Simulation summary

formula & symmetry & system & method & remark & result \\
\hline
orthorhombic S$_{3}$SeSn$_{2}$ & Ima2, no. 46 & - & GGA-PBE & - & lattice constant a 7.617 Å; lattice constant b 10.65 Å; lattice constant c 7.487 Å \\
trigonal BaBi$_{2}$Mg$_{2}$ & P$\bar{3}$m1, no. 164 & neutral fluorine at an interstitial site, in-plane strain: +1.5% biaxial, plane: (0001), cell size: 30 atoms, μ$_{i}$ = μ$_{i}$(pure element) & GGA-PBE & doubtful & defect formation energy -3.8 eV \\
monoclinic AuNi$_{3}$Sn$_{4}$ & P2/m, no. 10 & - & GGA-PBEsol & - & lattice constant a 5.129 Å; lattice constant b 4.000 Å; lattice constant c 7.026 Å; density 9.770 g/cm³; mean distance to the nearest neighbour 2.550 Å; β of the conventional cell 90.83 ° \\
rutile HfO$_{2}$ & P4$_{2}$/mnm, no. 136 & neutral missing hafnium atom, simulation box of 24 atoms & WC & - & net spin moment of the cell 3.948 μB; largest spin moment on one atom 0.457 μB \\
cubic Cs$_{2}$F$_{6}$MoTl (110) surface & Fm$\bar{3}$m, no. 225 & 6.8 Å thick film & GGA-PBE & - & calculated band gap 1.2 eV \\
triclinic CdK$_{4}$O$_{6}$Zn$_{3}$ & P1, no. 1 & - & PBE+D3(BJ) & - & mean electron mass 0.24 m_e \\
trigonal B$_{8}$MoW$_{3}$ & P3m1, no. 156 & neutral missing boron atom (site 8 of 8), 48-atom supercell, referenced to the pure elements & PET-OMat-S (machine-learned potential) & - & defect formation energy -0.4 eV \\
hexagonal BrPTi$_{2}$ & P$\bar{6}$m2, no. 187 & - & SevenNet-l3i5 (machine-learned potential) & doubtful: it relaxed to a cell whose proportions differ from the given one's by over 8% & energy of formation -0.9 eV/atom \\
tetragonal Mg$_{2}$N$_{4}$SiSn & I$\bar{4}$, no. 82 & - & PBE+D3 & doubtful: it includes the strain energy of another functional's geometry & energy of formation -0.9 eV/atom \\
trigonal AlBN$_{2}$ (11$\bar{2}$0) surface & P3m1, no. 156 & 5.7 Å thick film & r²SCAN & - & surface energy 0.8 J/m2 \\
trigonal Ga$_{2}$SeTe & P3m1, no. 156 & - & MACE-MPA-0+D3(BJ) (machine-learned potential) & - & shear modulus (Hill average) 18.49 GPa; Young's modulus (Hill average) 46.23 GPa; elastic constant C11 71.21 GPa; elastic constant C12 21.83 GPa; elastic constant C13 14.16 GPa; elastic constant C33 44.20 GPa \\
monoclinic MoO$_{4}$W & Cm, no. 8 & free-standing 2D crystal, 3-layer stack & PBE+D3(BJ) & - & calculated smallest direct gap 1.464 eV \\